According to rev-vdW-DF2, CH2CCH adsorption on Si-terminated MnP-type RhSi(011), axes ordered b < a < c has a q_Bader(ads) of -1.46 e, a ΔΦ upon adsorption (1 adsorbate per 1.58 nm²) of -0.15 eV and an upper end of the adsorbate's harmonic vibrational spectrum of 3110 cm^-1.
At the HSE06 on r2SCAN+rVV10 geometries level, perovskite SrTiO3 with 1 Hf for Ti in 4 formula units ((001) film at +1% biaxial strain, space group P1) (remark: not checked against measurements; for one orientation of the dopants) shows a calculated Eg of 4.0 eV.
According to r2SCAN ΔSCF on r2SCAN+rVV10 geometries, a C atom (bonded to 3 C and La; one of 3 alike) of intact adsorbed La(iPrCp)3 on hydroxylated α-cristobalite SiO2(101) (single silanols, 4.9 OH/nm²) (adsorbate coverage of 0.61 per nm²) (remark: not checked against measurements; less sure, as electrons probably drifted into a level that the hole pulls down) has a core-level C 1s binding-energy shift (relative to C bonded to 3 C and La in gaseous La(iPrCp)3) of -0.36 eV and a final-state (screening) part of the C 1s shift (relative to C bonded to 3 C and La in gaseous La(iPrCp)3) of -0.57 eV.
At the B3LYP-D4/C-PCM level, intermediate 1 in the scission of the Si-O bond of SiO2 (cluster model Si(OSiH3)F2-OSiH3) by H2SO4 in an aqueous medium (3 further explicit waters, etchant at 1 mol/L, its parts already together, associative path; at this point: adduct) shows a r(Si–O_leaving) of 1.634 Å.